monoclinic HfV2Se6 (C2/m, #12), at the lattice parameters of HfPt2Se6 by HSE06 → magnetic moment 0.24 Bohr magnetons per atom
tetragonal MnCo4Al5 (P4/mmm, #123) by r²SCAN (remark: doubtful) → magnetic moment 0.17 Bohr magnetons per atom
trigonal CaMnF6 (P312, #149) by r²SCAN+SOC → magnetic moment 0.37 Bohr magnetons per atom
Ba3FeNb2O9 (P-3m1) by r²SCAN → magnetic moment 0.27 Bohr magnetons per atom
orthorhombic ScMn2B6 (Immm, #71), FM spin arrangement by LDA → magnetic moment 0.10 Bohr magnetons per atom
cubic Co7Cu (Fm-3m, #225) by r²SCAN → magnetic moment 1.60 Bohr magnetons per atom
orthorhombic Pt3PdNi4 (Pmm2, #25) by r²SCAN → magnetic moment 0.61 Bohr magnetons per atom
Fe2PtAgNi4 (P4/mmm) by HSE06 → magnetic moment 1.35 Bohr magnetons per atom
monoclinic VZnCd2Sn3 (C2/m, #12) by r²SCAN (remark: not the ground state) → magnetic moment 0.37 Bohr magnetons per atom
rhombohedral manganese(II) oxide (R3m, #160) by HSE06 (remark: not the ground state) → magnetic moment 2.50 Bohr magnetons per atom
tetragonal TaMnIr2 (P4/mmm, #123), ++− spin pattern by r²SCAN → magnetic moment 0.28 Bohr magnetons per atom
cubic ZrCo2Ga (Fm-3m, #225), at the lattice parameters of ZrPd2Ga by SOGGA → magnetic moment 0.26 Bohr magnetons per atom
tetragonal Sr2CoSbO6 (I4/m, #87), at the lattice parameters of Sr2CoBiO6 by LDA → magnetic moment 0.33 Bohr magnetons per atom
monoclinic V4Pd4AgAu3 (C2, #5) by WC → magnetic moment 0.00 Bohr magnetons per atom
cubic KNaMnH6 (F-43m, #216) by PBEsol+SOC → magnetic moment 0.33 Bohr magnetons per atom
tetragonal La5TiSe4 (I4/m, #87) by rMS-RPBEl → magnetic moment 0.48 Bohr magnetons per atom
tetragonal uranium nitride chloride (P4/nmm, #129), +1% uniaxial deformation along [001] by LDA+U → magnetic moment 0.67 Bohr magnetons per atom
CeCuHf2N4 (Cmcm), +1.6% biaxial strain in the (001) plane by HSE06 → magnetic moment 0.11 Bohr magnetons per atom
tetragonal ErLa2O4Cl (P4/mmm, #123) by r²SCAN (remark: not the ground state) → magnetic moment 0.38 Bohr magnetons per atom
MnRhPt6 (I4/mmm) by r²SCAN → magnetic moment 0.00 Bohr magnetons per atom
orthorhombic Hf4Mn (Ibam, #72) by AM05 (remark: doubtful: the smearing may have much effect on the result) → magnetic moment 0.04 Bohr magnetons per atom
TiCo7 (P-6m2), +1.5% biaxial strain in the (0001) plane by v2-sregTM (remark: doubtful) → magnetic moment 1.10 Bohr magnetons per atom
triclinic FeMn3Pt3 (P1, #1) by PBEsol → magnetic moment 0.00 Bohr magnetons per atom
monoclinic Fe3Pd8 (C2/m, #12) by PBEsol+SOC → magnetic moment 1.08 Bohr magnetons per atom